First-principles data

compound	symmetry	functional	average Cu-site bond length (3 nearest neighbors) [angstrom]
monoclinic CuGeSSe	No. 6	rev-vdW-DF2	2.387